Relaxed structures from a DFT study of interstitial O near the interface of amorphous HfO2 on amorphous Al2O3

They can include metastable forms and reference structures, such as a clean host or a free molecule. Learned potentials proposed many of the starting structures, and made any amorphous part.

A periodic cell (Al52Hf40O159), relaxed in r2SCAN:
251
Lattice="11 0 0 0 11 0 0 0 23.3476" pbc="T T T"
Al 1.465 1.832 0.01
Al 7.76 5.688 0.017
Al 3.348 7.242 0.018
O 0.767 4.563 0.13
Hf 10.996 6.616 0.156
O 2.438 0.401 0.455
Hf 4.732 2.26 0.462
O 9.752 3.011 0.569
O 3.739 5.54 0.569
O 7.203 7.264 0.615
Hf 1.371 9.692 0.607
Hf 8.202 1.83 0.799
Hf 4.638 9.993 0.956
O 10.133 8.31 1.14
Hf 8.128 8.945 1.106
O 1.749 7.726 1.159
O 4.492 7.82 1.36
O 8.58 10.993 1.508
O 7.424 4.964 1.629
O 1.104 2.086 1.769
Hf 5.362 5.813 1.871
O 6.359 9.779 1.884
O 4.471 1.057 2.026
O 5.034 3.733 1.963
O 10.123 5.688 2.016
Hf 0.063 3.877 2.182
O 3.16 9.894 2.298
O 0.728 10.073 2.502
O 7.098 1.791 2.628
Hf 2.371 0.812 2.8
Hf 2.951 7.964 3.043
O 1.628 4.522 3.085
Hf 10.684 8.387 3.174
O 8.507 9.051 3.196
Hf 8.432 5.299 3.35
O 3.955 6.266 3.371
Hf 7.439 10.926 3.395
O 6.623 6.505 3.499
O 9.568 3.532 3.57
Hf 5.349 2.659 3.694
O 1.234 7.249 3.717
O 3.54 1.847 4.15
O 9.458 6.983 4.21
O 7.098 3.983 4.357
O 9.018 0.592 4.499
O 1.321 0.924 4.511
O 4.537 4.23 4.653
Hf 2.629 5.163 4.655
Hf 7.495 7.956 4.751
O 3.333 8.778 4.78
O 6.434 9.79 4.785
O 10.796 9.16 5.032
Hf 8.43 2.539 5.074
O 6.499 1.57 5.164
Hf 10.812 0.116 5.494
O 1.935 3.519 5.598
Hf 5.728 5.582 5.653
O 7.761 6.057 5.757
O 5.78 7.613 5.872
Hf 4.687 9.318 6.043
O 4.222 0.299 6.103
Hf 2.661 1.641 6.148
O 10.052 5.081 6.14
O 1.326 6.055 6.064
Hf 10.532 7.188 6.109
O 10.313 2.108 6.206
O 8.608 8.592 6.259
O 3.813 5.951 6.44
O 1.447 0.02 6.857
O 8.1 3.182 6.93
O 4.369 2.838 7.03
Hf 0.632 4.127 7.023
Hf 5.692 1.266 7.202
O 0.935 8.209 7.338
O 9.924 10.633 7.409
O 7.759 0.83 7.515
O 6.271 5.031 7.531
Hf 8.425 5.116 7.502
Hf 7.943 9.843 7.592
Hf 2.554 6.954 7.703
O 5.902 10.142 7.712
O 3.698 8.714 7.821
O 1.605 2.432 7.854
O 9.609 6.914 7.881
Hf 9.451 1.797 8.101
O 10.071 3.813 8.436
O 1.495 5.327 8.42
Hf 0.655 9.939 8.381
O 3.865 0.806 8.679
Hf 4.903 4.034 8.659
O 6.029 2.354 8.951
O 4.115 5.906 9.288
O 10.996 0.816 9.386
O 8.403 9.248 9.381
Hf 4.278 9.938 9.422
Hf 2.206 1.665 9.638
O 8.368 5.479 9.552
O 3.191 3.518 9.697
O 2.127 10.347 9.76
O 2.242 7.312 9.94
Hf 9.438 7.329 9.88
O 0.001 8.674 9.93
O 8.867 2.176 10.005
O 5.79 8.451 10.003
Hf 2.177 5.22 10.31
O 5.839 10.939 10.439
Hf 9.578 4.048 10.529
O 0.791 3.758 10.557
O 5.605 3.984 10.793
Hf 5.589 1.885 10.894
Hf 4.527 7.142 10.863
O 10.537 6.032 11.008
Hf 7.238 9.596 11.07
O 3.643 8.963 11.239
Hf 10.176 0.843 11.31
O 3.704 1.497 11.266
Hf 1.524 8.894 11.373
O 8.373 7.862 11.501
O 1.271 1.432 11.608
O 8.226 0.27 11.768
O 8.23 4.413 12.042
O 3.215 5.938 12.007
O 6.133 6.493 12.017
O 10.16 2.7 12.132
Al 6.501 4.752 12.055
O 10.962 10.103 12.102
Al 0.869 3.165 12.235
Al 2.727 1.194 12.746
O 6.444 2.056 12.713
Al 10.743 6.261 12.772
O 1.111 7.44 12.828
Al 7.476 7.316 12.975
O 6.82 9.082 12.998
O 0.656 4.771 13.089
O 2.113 10.424 13.202
Al 8.095 1.306 13.337
O 2.241 2.899 13.367
O 9.061 6.31 13.549
Al 2.737 6.586 13.626
O 4.222 0.62 13.672
O 9.805 0.709 13.677
O 6.563 4.578 13.842
Al 0.322 10.644 13.869
Al 8.353 4.515 13.96
O 3.527 8.176 13.99
Al 5.602 1.521 14.214
O 8.605 2.781 14.297
Al 3.554 9.989 14.267
O 7.002 0.45 14.536
O 4.357 5.854 14.481
Al 1.517 4.069 14.679
O 6.736 7.28 14.729
Al 6.814 9.686 14.672
O 0.858 1.172 14.874
Al 10.205 2.09 14.902
Al 4.88 7.517 15.019
Al 5.368 4.595 15.118
O 1.94 5.819 15.067
O 10.81 9.602 15.202
O 10.815 3.782 15.307
O 5.16 9.471 15.302
O 5.192 2.797 15.377
O 8.216 9.146 15.607
O 8.397 5.174 15.774
O 3.019 10.749 15.787
Al 8.187 7.269 15.877
Al 2.175 1.307 16.047
O 2.382 3.165 15.99
O 9.964 7.042 16.179
O 9.642 1.18 16.316
Al 9.314 10.382 16.342
Al 10.219 5.145 16.405
Al 0.038 8.416 16.493
O 4.284 7.343 16.684
Al 2.256 6.227 16.809
O 5.838 4.862 16.866
Al 4.318 10.273 17.008
Al 5.475 2.381 17.146
O 1.599 7.886 17.163
O 5.253 0.713 17.257
O 7.223 2.795 17.326
Al 7.625 4.585 17.295
O 0.709 5.442 17.308
O 7.322 7.164 17.463
Al 8.501 1.621 17.553
O 10.341 9.666 17.625
O 8.002 10.941 17.593
O 2.488 1.527 17.754
Al 2.53 3.367 17.78
Al 5.588 7.618 17.813
O 9.555 4.29 17.884
O 3.19 5.152 17.887
O 5.523 9.335 18.058
O 2.936 10.051 18.223
O 4.407 3.15 18.426
Al 4.906 4.962 18.45
Al 2.082 8.64 18.696
Al 6.909 10.202 18.718
O 1.151 3.511 18.935
Al 0.125 5.005 18.977
O 7.578 5.069 19.024
O 9.107 2.036 19.126
O 5.306 6.573 19.175
O 9.729 6.697 19.246
Al 7.989 6.907 19.209
Al 10.681 10.353 19.236
Al 2.685 0.503 19.265
O 7.715 8.815 19.504
O 0.846 0.615 19.552
Al 8.801 3.814 19.573
O 0.617 8.923 19.675
O 1.137 6.215 19.877
O 3.047 7.95 19.965
O 6.709 0.433 20.065
Al 0.983 2.293 20.203
O 2.738 2.002 20.304
O 5.345 4.437 20.289
Al 10.904 7.421 20.279
Al 3.957 3.229 20.422
O 9.407 10.779 20.352
Al 8.261 1.275 20.529
O 10.261 4.191 20.533
O 3.81 10.666 20.537
Al 2.664 6.349 20.766
O 7.82 3.039 20.867
Al 5.714 6.097 20.991
O 7.294 6.929 20.967
O 2.975 4.585 21.139
Al 4.007 8.915 21.143
Al 5.319 0.314 21.239
Al 7.296 8.67 21.217
O 5.056 2.251 21.451
O 5.712 9.366 21.494
Al 6.375 3.503 21.658
O 4.341 7.006 21.724
O 0.508 2.417 21.937
O 10.587 7.658 21.942
Al 9.572 10.588 22.095
O 0.396 10.234 22.179
O 8.527 1.012 22.298
Al 10.364 3.867 22.367
O 6.348 5.11 22.446
O 1.945 6.476 22.421
O 8.374 9.338 22.458
O 9.383 5.386 22.781
O 3.238 9.051 22.827
Al 2.524 4.682 22.914
O 5.289 0.385 23.026
O 10.89 0.122 23.331
O 6.641 2.739 23.318
O 2.913 2.952 23.261

A periodic cell (Al52Hf40O159, charge -1, net moment 1 μB), relaxed in r2SCAN:
251
Lattice="11 0 0 0 11 0 0 0 23.3476" pbc="T T T"
Al 7.787 5.728 -0.001
Al 3.316 7.186 0.02
O 0.791 4.52 0.15
Hf 1.24 9.573 0.221
Hf 0.068 6.56 0.277
Hf 4.748 2.287 0.471
O 9.688 3.068 0.506
O 3.771 5.478 0.533
O 7.051 7.232 0.649
O 2.592 0.127 0.765
Hf 8.195 1.832 0.824
Hf 4.491 9.998 1.032
O 1.753 7.656 1.129
Hf 8.03 8.913 1.127
O 9.962 8.116 1.209
O 4.397 7.861 1.359
O 8.515 10.963 1.511
O 1.094 1.928 1.604
O 7.505 4.971 1.597
Hf 5.363 5.857 1.866
O 6.297 9.798 1.866
O 5.087 3.789 1.957
O 10.217 5.567 2.018
O 4.519 1.196 2.087
Hf 0.118 3.707 2.129
O 0.979 9.808 2.393
O 7.128 1.815 2.665
Hf 2.397 0.72 2.8
O 3.562 9.962 2.842
O 1.671 4.385 3.047
Hf 2.856 8.053 3.083
Hf 10.674 8.393 3.14
O 8.44 9.051 3.203
Hf 8.487 5.25 3.312
O 3.88 6.319 3.317
Hf 7.357 10.903 3.383
O 9.571 3.445 3.525
O 6.611 6.457 3.507
Hf 5.304 2.655 3.664
O 1.143 7.176 3.678
O 3.49 1.863 4.169
O 9.419 6.962 4.174
O 7.109 3.987 4.361
O 8.954 0.546 4.509
O 1.239 0.889 4.455
O 4.514 4.261 4.593
Hf 2.603 5.182 4.585
Hf 7.463 7.928 4.741
O 6.357 9.75 4.769
Hf 8.393 2.508 5.035
O 3.156 8.434 5.034
O 10.767 9.163 5
O 6.438 1.561 5.158
Hf 10.758 0.113 5.492
O 1.901 3.535 5.575
Hf 5.723 5.555 5.644
O 7.746 6.075 5.795
O 5.736 7.578 5.862
O 1.322 6.066 6.038
Hf 4.611 9.273 6.004
O 4.149 0.252 6.079
Hf 2.614 1.646 6.097
O 10.047 5.077 6.109
Hf 10.515 7.184 6.069
O 10.283 2.089 6.189
O 8.582 8.598 6.237
O 3.817 5.821 6.505
O 1.407 0.027 6.84
O 8.101 3.17 6.906
O 4.321 2.811 6.981
Hf 0.629 4.142 7.007
Hf 5.633 1.233 7.171
O 0.901 8.214 7.319
O 9.886 10.633 7.422
O 7.706 0.822 7.512
O 6.277 4.997 7.528
Hf 8.42 5.107 7.486
Hf 2.549 6.961 7.631
Hf 7.902 9.834 7.574
O 5.858 10.111 7.682
O 1.589 2.441 7.838
O 3.693 8.696 7.846
O 9.608 6.907 7.86
Hf 9.405 1.803 8.076
O 10.063 3.811 8.422
O 1.487 5.352 8.399
Hf 0.635 9.937 8.359
Hf 4.846 4.042 8.587
O 3.852 0.792 8.661
O 5.974 2.37 8.904
O 4.105 5.907 9.301
O 10.989 0.828 9.373
O 8.376 9.232 9.361
Hf 4.274 9.932 9.413
O 8.365 5.482 9.543
Hf 2.2 1.661 9.605
O 3.168 3.52 9.685
O 2.113 10.341 9.747
O 2.217 7.322 9.939
Hf 9.425 7.33 9.857
O 10.977 8.689 9.923
O 8.839 2.185 9.991
O 5.785 8.454 10.014
Hf 2.169 5.244 10.286
O 5.856 10.953 10.407
Hf 9.572 4.052 10.513
O 0.771 3.796 10.557
O 5.607 3.994 10.78
Hf 5.592 1.907 10.855
Hf 4.526 7.138 10.864
O 10.525 6.051 11.005
Hf 7.239 9.603 11.059
O 3.713 1.5 11.241
O 3.636 8.963 11.235
Hf 10.189 0.839 11.288
Hf 1.519 8.888 11.345
O 8.367 7.866 11.491
O 1.279 1.45 11.586
O 8.247 0.265 11.764
O 8.24 4.434 12.045
Al 6.506 4.75 12.048
O 3.201 5.947 12.009
O 6.13 6.494 12.025
O 10.155 2.693 12.111
O 10.975 10.114 12.105
Al 0.862 3.177 12.223
Al 2.738 1.21 12.721
O 6.468 2.073 12.683
Al 10.738 6.273 12.766
O 1.109 7.448 12.831
Al 7.476 7.325 12.969
O 6.824 9.09 12.995
O 0.626 4.771 13.104
O 2.124 10.455 13.209
Al 8.12 1.325 13.319
O 2.237 2.911 13.356
O 4.246 0.641 13.643
O 9.061 6.334 13.558
Al 2.732 6.606 13.625
O 9.818 0.722 13.687
O 6.57 4.581 13.845
Al 0.334 10.661 13.873
Al 8.361 4.534 13.965
O 3.534 8.191 13.992
Al 5.624 1.545 14.182
O 8.626 2.8 14.293
Al 3.574 10.014 14.253
O 7.017 0.471 14.519
O 4.363 5.861 14.482
Al 1.516 4.084 14.674
O 6.746 7.288 14.734
Al 6.829 9.707 14.662
O 0.867 1.192 14.885
Al 10.217 2.103 14.914
Al 4.89 7.527 15.014
Al 5.38 4.606 15.126
O 1.939 5.835 15.07
O 10.827 9.623 15.216
O 10.83 3.795 15.343
O 5.175 9.489 15.289
O 5.218 2.796 15.384
O 8.225 9.165 15.605
O 8.419 5.189 15.784
O 3.066 10.796 15.77
Al 8.205 7.282 15.876
Al 2.2 1.339 16.034
O 2.396 3.197 15.984
O 9.979 7.06 16.201
O 9.651 1.197 16.324
Al 10.246 5.167 16.432
Al 9.323 10.397 16.355
Al 0.052 8.437 16.51
O 4.304 7.342 16.679
Al 2.277 6.247 16.81
O 5.859 4.886 16.869
Al 4.343 10.294 16.998
O 1.625 7.91 17.149
Al 5.51 2.38 17.154
O 5.324 0.705 17.305
Al 7.643 4.638 17.321
O 7.252 2.832 17.35
O 0.725 5.494 17.352
O 7.363 7.168 17.476
Al 8.52 1.641 17.569
O 10.333 9.667 17.642
O 8.02 10.962 17.604
O 2.556 1.55 17.728
Al 2.549 3.381 17.782
Al 5.615 7.612 17.809
O 9.582 4.355 17.919
O 3.204 5.164 17.887
O 5.53 9.328 18.028
O 2.958 10.064 18.192
O 4.433 3.159 18.41
Al 4.918 4.966 18.451
Al 2.12 8.651 18.684
Al 6.874 10.25 18.696
O 1.176 3.536 18.947
Al 0.175 5.046 19.038
O 9.136 2.044 19.139
O 7.625 5.119 19.057
Al 2.689 0.506 19.243
O 5.325 6.569 19.167
Al 10.704 10.376 19.244
Al 8.028 6.968 19.255
O 0.836 0.678 19.4
O 9.75 6.873 19.491
O 7.683 8.866 19.498
Al 8.832 3.84 19.586
O 0.687 8.983 19.671
O 3.084 7.929 19.934
O 1.145 6.265 19.951
O 6.729 0.438 20.077
Al 0.996 2.282 20.195
O 2.756 1.994 20.275
O 5.379 4.424 20.27
Al 3.995 3.199 20.402
O 9.495 10.785 20.447
Al 8.282 1.278 20.547
O 10.272 4.261 20.537
Al 0.018 7.553 20.463
O 3.829 10.665 20.501
Al 2.719 6.322 20.778
O 7.874 3.048 20.881
Al 5.739 6.082 20.981
O 7.279 6.971 20.978
O 3.009 4.541 21.112
Al 4.005 8.913 21.123
Al 7.254 8.703 21.199
Al 5.319 0.31 21.269
O 5.108 2.232 21.418
O 5.689 9.388 21.495
Al 6.412 3.488 21.652
O 4.349 6.964 21.707
O 0.478 2.443 21.904
O 1.44 10.995 22.011
O 0.058 8.09 22.173
Al 9.469 10.592 22.192
O 8.4 0.981 22.321
Al 10.402 3.88 22.355
O 6.418 5.098 22.406
O 1.961 6.364 22.415
O 8.341 9.262 22.468
O 9.456 5.549 22.737
O 3.197 8.979 22.761
Al 2.538 4.579 22.892
O 5.196 0.381 23.061
Al 1.52 1.503 23.168
O 2.907 2.802 23.18
O 6.651 2.741 23.32
O 10.729 10.855 23.335

A periodic cell (Al52Hf40O159, charge -1, net moment 1 μB), relaxed in r2SCAN:
251
Lattice="11 0 0 0 11 0 0 0 23.3476" pbc="T T T"
Al 3.276 7.157 0.007
O 0.787 4.472 0.152
Hf 0.041 6.441 0.287
Hf 1.22 9.519 0.371
Hf 4.727 2.311 0.452
O 9.752 3.003 0.543
O 3.749 5.466 0.529
O 2.526 0.127 0.605
O 6.965 7.277 0.572
Hf 8.17 1.882 0.836
Hf 4.534 9.973 1
Hf 8.069 8.932 1.097
O 10.22 9.393 1.108
O 1.623 7.59 1.17
O 4.334 7.868 1.321
O 9.578 7.476 1.378
O 8.433 0.049 1.516
O 7.504 5.015 1.578
O 1.052 1.839 1.657
Hf 5.35 5.894 1.848
O 6.308 9.784 1.835
O 5.092 3.809 1.935
O 4.467 1.217 2.045
O 10.235 5.398 2.062
Hf 0.109 3.619 2.211
O 1.23 9.783 2.508
O 7.08 1.855 2.674
Hf 2.439 0.694 2.795
O 3.664 9.981 2.805
O 1.696 4.35 3.043
Hf 2.801 8.114 3.12
Hf 10.6 8.469 3.058
O 8.437 9.102 3.197
Hf 8.489 5.257 3.301
O 3.838 6.359 3.295
Hf 7.343 10.935 3.37
O 6.596 6.477 3.489
O 9.542 3.405 3.559
Hf 5.302 2.686 3.651
O 1.072 7.245 3.713
O 9.415 6.994 4.134
O 3.513 1.855 4.169
O 1.256 0.914 4.434
O 7.096 4.007 4.362
O 8.94 0.567 4.502
O 4.514 4.293 4.575
Hf 2.614 5.186 4.561
Hf 7.466 7.95 4.716
O 6.344 9.766 4.746
O 10.729 9.215 4.929
O 3.152 8.486 5.041
Hf 8.366 2.515 5.057
O 6.421 1.583 5.163
Hf 10.764 0.146 5.475
O 1.913 3.544 5.571
Hf 5.737 5.573 5.634
O 7.761 6.09 5.759
O 5.746 7.593 5.851
O 1.351 6.075 6.027
Hf 10.566 7.205 5.99
Hf 4.635 9.294 6.007
O 4.154 0.265 6.092
Hf 2.625 1.662 6.093
O 10.073 5.099 6.073
O 10.286 2.107 6.181
O 8.576 8.619 6.215
O 3.834 5.838 6.504
O 1.414 0.05 6.819
O 8.113 3.203 6.918
O 4.334 2.834 6.975
Hf 0.644 4.164 6.998
Hf 5.642 1.252 7.171
O 0.929 8.244 7.271
O 9.903 10.645 7.406
O 7.725 0.846 7.48
O 6.299 5.029 7.52
Hf 8.449 5.146 7.458
Hf 2.566 6.978 7.621
Hf 7.923 9.854 7.556
O 5.877 10.129 7.677
O 1.6 2.458 7.835
O 9.652 6.932 7.819
O 3.711 8.71 7.848
Hf 9.421 1.825 8.068
Hf 0.652 9.95 8.338
O 10.084 3.834 8.409
O 1.503 5.373 8.394
Hf 4.869 4.067 8.576
O 3.869 0.814 8.668
O 5.992 2.391 8.896
O 4.12 5.924 9.3
O 8.389 9.242 9.345
O 10.998 0.841 9.362
Hf 4.285 9.949 9.413
O 8.388 5.509 9.518
Hf 2.21 1.68 9.603
O 3.19 3.534 9.677
O 2.125 10.356 9.736
Hf 9.445 7.345 9.825
O 2.235 7.337 9.94
O 10.998 8.701 9.899
O 8.853 2.206 9.98
O 5.794 8.47 10.014
Hf 2.187 5.254 10.278
O 5.871 10.968 10.404
Hf 9.585 4.072 10.499
O 0.789 3.804 10.55
Hf 5.593 1.923 10.844
O 5.619 4.01 10.773
Hf 4.532 7.156 10.863
O 10.539 6.065 10.991
Hf 7.256 9.61 11.047
O 3.718 1.513 11.246
O 3.644 8.983 11.237
Hf 10.198 0.853 11.274
Hf 1.528 8.9 11.334
O 8.386 7.873 11.473
O 1.284 1.458 11.582
O 8.258 0.277 11.75
O 8.249 4.449 12.03
Al 6.516 4.768 12.038
O 3.212 5.956 12.008
O 6.141 6.511 12.02
O 10.161 2.706 12.099
O 10.978 10.121 12.093
Al 0.866 3.187 12.217
Al 2.74 1.216 12.721
O 6.468 2.075 12.674
Al 10.747 6.283 12.752
O 1.119 7.458 12.826
Al 7.496 7.336 12.958
O 6.851 9.099 12.99
O 0.629 4.778 13.101
O 2.125 10.46 13.206
Al 8.123 1.33 13.307
O 2.236 2.916 13.356
O 9.072 6.339 13.551
Al 2.74 6.611 13.625
O 4.24 0.65 13.655
O 9.82 0.727 13.681
O 6.58 4.596 13.834
Al 0.332 10.663 13.863
Al 8.37 4.541 13.953
O 3.54 8.196 13.997
Al 5.629 1.55 14.176
O 8.63 2.807 14.282
Al 3.573 10.017 14.253
O 7.023 0.476 14.512
O 4.37 5.869 14.488
Al 1.52 4.079 14.672
O 6.757 7.298 14.73
Al 6.839 9.712 14.659
O 0.863 1.19 14.884
Al 10.214 2.102 14.912
Al 4.901 7.535 15.018
Al 5.395 4.616 15.119
O 1.943 5.831 15.07
O 10.825 9.626 15.213
O 10.835 3.791 15.342
O 5.183 9.5 15.286
O 5.236 2.81 15.371
O 8.228 9.17 15.616
O 8.42 5.186 15.784
O 3.053 10.779 15.777
Al 8.207 7.285 15.88
Al 2.193 1.325 16.034
O 2.407 3.185 15.981
O 9.982 7.061 16.198
O 9.641 1.196 16.324
Al 10.239 5.159 16.427
Al 9.33 10.396 16.361
Al 0.057 8.436 16.5
O 4.336 7.361 16.686
Al 2.254 6.236 16.812
O 5.864 4.875 16.873
Al 4.348 10.287 16.994
Al 5.511 2.397 17.141
O 1.623 7.904 17.151
O 5.282 0.729 17.283
Al 7.651 4.633 17.33
O 7.255 2.824 17.371
O 0.711 5.487 17.353
O 7.377 7.161 17.485
Al 8.522 1.63 17.585
O 10.359 9.673 17.645
O 8.023 10.951 17.623
O 2.49 1.533 17.74
Al 2.547 3.372 17.774
Al 5.638 7.63 17.819
O 9.574 4.333 17.915
O 3.199 5.173 17.885
O 5.548 9.349 18.039
O 2.963 10.048 18.202
O 4.411 3.159 18.395
Al 4.913 4.979 18.444
Al 2.112 8.636 18.692
Al 6.907 10.225 18.734
O 1.175 3.533 18.935
Al 0.155 5.037 19.038
O 7.631 5.103 19.072
Al 2.698 0.492 19.245
O 9.16 2.009 19.153
O 5.349 6.577 19.172
Al 8.024 6.945 19.279
Al 10.706 10.345 19.263
O 0.868 0.615 19.54
O 9.75 6.831 19.495
O 7.674 8.829 19.525
Al 8.83 3.805 19.59
O 0.684 8.951 19.71
O 3.084 7.898 19.923
O 1.134 6.24 19.957
O 6.746 0.403 20.125
Al 1.01 2.293 20.186
O 5.371 4.426 20.248
O 2.765 1.982 20.271
Al 3.996 3.197 20.38
O 9.482 10.732 20.441
O 10.278 4.208 20.535
Al 10.999 7.514 20.497
O 3.797 10.641 20.536
Al 8.322 1.236 20.583
Al 2.707 6.297 20.775
O 7.861 3.007 20.869
Al 5.733 6.081 20.987
O 7.29 6.96 21.017
O 3.008 4.52 21.112
Al 3.982 8.877 21.136
Al 7.257 8.703 21.241
Al 5.302 0.297 21.274
O 5.094 2.229 21.4
O 5.665 9.362 21.536
Al 6.404 3.482 21.627
O 4.331 6.955 21.708
O 0.53 2.436 21.895
O 10.971 8.002 22.218
Al 9.633 10.586 22.21
O 8.585 1.007 22.358
Al 10.392 3.83 22.364
O 6.395 5.083 22.396
O 1.943 6.334 22.41
O 8.374 9.321 22.452
O 0.281 0.007 22.723
O 9.425 5.444 22.731
O 3.077 8.938 22.737
Al 2.523 4.555 22.891
O 5.2 0.395 23.055
Al 1.414 1.517 23.247
O 2.863 2.785 23.212
O 6.643 2.731 23.282
Al 7.76 5.776 23.318
